{"compound": "reaction Al(hfac)(CH3)* → Al(CH3)* + hfac* on Rh(211)", "system": "hfac: hexafluoroacetylacetonate", "method": "RPBE//rev-vdW-DF2", "activation barrier from the adsorbed reactant [eV]": 1.05}
{"compound": "bond scission of adsorbed AlHI that gives AlH* and I* on molybdenum (110)", "method": "r2SCAN+rVV10//rev-vdW-DF2", "remark": "the same calculation in rev-vdW-DF2 missed its lab check; an adsorbate has partly split", "activation barrier from the adsorbed reactant [eV]": 0.04}
{"compound": "EtCp* → cyclo[C(CH2CH3)CCHCHCH]* + H* on Ru(10-15)", "method": "r2SCAN+rVV10//rev-vdW-DF2", "remark": "the same calculation in rev-vdW-DF2 missed its lab check", "activation barrier from the adsorbed reactant [eV]": 0.42}
{"compound": "reaction MoH(NH3)Cp2* → MoHCp2* + NH3* on Mo/N-terminated β-Mo2N(001)", "method": "RPBE//rev-vdW-DF2", "activation barrier from the adsorbed reactant [eV]": 0.45}
{"compound": "the reaction TaH(CH3)3Cl* → Ta(CH3)3Cl* + H* on Al-terminated Al3Ta(110)", "method": "rev-vdW-DF2", "remark": "this method missed its lab check", "activation barrier from the adsorbed reactant [eV]": 0.57}
{"compound": "the reaction SiHBr2* → SiBr2* + H* on Si/Ti-terminated C54-TiSi2(131) (axes a < b < c)", "method": "rev-vdW-DF2", "remark": "this method missed its lab check; a reactant or product has no intact minimum", "activation barrier from the adsorbed reactant [eV]": 0.76}
{"compound": "loss of one H atom from adsorbed CH3OH to the Ir(111) surface, leaving CH2OH* and H*, at a fluorine precoverage of 3.9 atoms per nm²", "system": "simulation cell of 1.03 nm² in the surface plane", "method": "RPBE//rev-vdW-DF2", "activation barrier from the adsorbed reactant [eV]": 0.99, "reverse activation barrier from the separately adsorbed products [eV]": 0.79, "energy of the transition state less that on the clean surface, both relative to the gas [eV]": -0.42}
{"compound": "the reaction CHCHCHCH* → CHCHCHC* + H* on Si-terminated tetragonal MoSi2(112)", "method": "r2SCAN+rVV10//rev-vdW-DF2", "remark": "the same calculation in rev-vdW-DF2 missed its lab check", "activation barrier from the adsorbed reactant [eV]": 0.98}
{"compound": "AlH(CH3)Br* fragmentation step giving AlHBr* + CH3* on an Al3Sc(111) slab with an Al/Sc mixed termination", "method": "rev-vdW-DF2", "remark": "this method missed its lab check", "activation barrier from the adsorbed reactant [eV]": 0.78, "energy of the transition state relative to the gas-phase reactant [eV]": -1.01}
{"compound": "the reaction SiH3CH3* → CH3* + SiH3* on Si-terminated ZrSi2(021) (axes c < a < b)", "method": "rev-vdW-DF2", "remark": "this method missed its lab check", "activation barrier from the adsorbed reactant [eV]": 1.01, "energy of the transition state relative to the gas-phase reactant [eV]": 0.54}
{"compound": "the reaction CH3I* → CH3* + I* on W(110)", "method": "optB88-vdW//rev-vdW-DF2", "remark": "the same calculation in rev-vdW-DF2 missed its lab check", "activation barrier from the adsorbed reactant [eV]": 0.30, "energy of the transition state relative to the gas-phase reactant [eV]": -0.90}
{"compound": "Cl abstraction from SiClN(C(CH3)(NCH3))(CH3)* by the Si-terminated IrSi(011) surface (lattice constants b < a < c) to give SiN(C(CH3)(NCH3))(CH3)* and Cl*", "method": "optB88-vdW//rev-vdW-DF2", "remark": "the same calculation in rev-vdW-DF2 missed its lab check; the saddle has no imaginary mode on a rigid slab", "activation barrier from the adsorbed reactant [eV]": 0.58}
{"compound": "elementary step COOH* + * → CO2* + H* on θ-CuAl2(001) with Al termination", "method": "r2SCAN+rVV10//rev-vdW-DF2", "remark": "the same calculation in rev-vdW-DF2 missed its lab check", "activation barrier from the adsorbed reactant [eV]": 1.02}
{"compound": "OH(a) → H(a) + O(a) dissociation step on the Al/Ir-terminated IrAl(110) facet", "method": "rev-vdW-DF2", "remark": "this method missed its lab check", "activation barrier from the adsorbed reactant [eV]": 0.85}
{"compound": "Ta(NH2)Br* → Ta(HBr)(NH)* on the N-terminated ε-TaN(10-11) surface", "method": "optB88-vdW//rev-vdW-DF2", "remark": "the same calculation in rev-vdW-DF2 missed its lab check; only an estimate, as no saddle converged", "activation barrier from the adsorbed reactant [eV]": 2.68}